Calculated properties

DFT (PBE) run on HfO6Sr2Zr (Pmma, #51) finished: cell volume per atom = 14 Å³/atom